Calculated properties

CuLi$_4$NBr$_2$ (space group Immm), $\mathrm{S_{Br}}$, sublattice concentration 1/10 by r²SCAN -> net spin moment of the cell 1 μB, largest spin moment on one atom 0.119 μB
AsLi₂NaO₄ (space group #31), Pt_{Li} center, 25% Pt doping by WC (remark: doubtful) -> net spin moment of the cell 0.194 μB, largest spin moment on one atom 0.118 μB
H$_2$CdO$_2$ (space group Cm), $\mathrm{Ag_{Cd}}$, sublattice concentration 1/6 by r²SCAN -> net spin moment of the cell 1 μB, largest spin moment on one atom 0.482 μB
In2Ga4PSb5 (space group P3m1), Sn substituting for Sb (site 1 of 5), 1 in 20 by r2SCAN+D3(BJ) (remark: doubtful: the moment doesn't fit the electron count, so bands are partly filled on this k-mesh) -> net spin moment of the cell 0.778 μB, largest spin moment on one atom 0.098 μB
GaTl$_2$LiF$_6$ (space group P-3m1), neutral $\mathrm{V_{F}}$, supercell of 30 atoms by r2SCAN+rVV10 -> net spin moment of the cell 1 μB, largest spin moment on one atom 0.139 μB
Cd$_3$O$_2$S (space group Cc), $\mathrm{As_{S}}$, sublattice concentration 1/6 by DFT-LDA -> net spin moment of the cell 0.936 μB, largest spin moment on one atom 0.410 μB
barium iron niobate (space group Fm-3m), $\mathrm{Cl_{O}}$, sublattice concentration 1/24 by CAM-B3LYP (remark: not the ground state) -> net spin moment of the cell 19 μB, largest spin moment on one atom 4.110 μB
Al$_3$Ga$_4$N$_5$P$_2$ (space group Cm), $\mathrm{Hg_{Ga}}$ (site 3 of 4), sublattice concentration 1/8 by DFT-LDA (remark: doubtful) -> net spin moment of the cell 0.375 μB, largest spin moment on one atom 0.085 μB
KTl2TaSe4 (space group I-42m), Cd substituting for Tl, 25% Cd by GGA-PBEsol (remark: doubtful) -> net spin moment of the cell 0.331 μB, largest spin moment on one atom 0.092 μB
CuFe$_2$Hf$_3$ (space group P4/mmm), $\mathrm{Pt_{Fe}}$, sublattice concentration 1/8 by r²SCAN (remark: doubtful) -> net spin moment of the cell 2.07 μB, largest spin moment on one atom 1.340 μB
CuPt$_4$CoW$_2$ (space group Pmmm), $\mathrm{Mn_{Cu}}$, sublattice concentration 1/4 by GGA-PBEsol (remark: doubtful) -> net spin moment of the cell 0.001 μB
alpha-V2O5 (space group Pmmn), Cu substituting for V, 1 in 8 by r2SCAN+rVV10 -> net spin moment of the cell 2.002 μB, largest spin moment on one atom 1.369 μB